DFT results

Within r²SCAN+rVV10, the reaction [C6H6N]* + ZrCp(NMe2)3 → NMe2* + [C6H6N]Zr(C5H5)(NMe2)2* (ZrCp(NMe2)3 = (cyclopentadienyl)tris(dimethylamido)zirconium) at a full inhibitor layer of aniline (bound by aniline → C6H6N* + ½ H2; 4.5 per nm²), less one molecule per cell, on bare (100) face of TiN (supercell area of 1.78 nm²) (remark: not checked against measurements) is found to have a transition-state energy (relative to the separated reactants) of 1.26 eV and an activation barrier (from the adsorbed state) of 2.04 eV.
The reaction Mo(cht)(CO)3 → C10H7MoO3* + H* (by C-H scission; Mo(cht)(CO)3 = tricarbonyl(cycloheptatriene)molybdenum) on clean cobalt (0001) surface (0.84 nm² surface unit cell, gas-phase pressure of 10 Pa) was studied in transition-state theory on optB88-vdW//r²SCAN+rVV10 (remark: r2SCAN+rVV10 missed its lab check on sticking probabilities; a higher saddle may lie on the way; a lower path may exist; assumes that the H is carried off; crowded by its periodic images; other bonds change too; with estimated vibrations), where its log10 of the net rate per site in s⁻¹, ignoring competing reactions (150 °C) equals 1.0, its log10 of the net rate per site in s⁻¹, ignoring competing reactions (250 °C) equals 3.3, its log10 of the net rate per site in s⁻¹, ignoring competing reactions (350 °C) equals 4.0 and its log10 of the net rate per site in s⁻¹, ignoring competing reactions (450 °C) equals 4.1.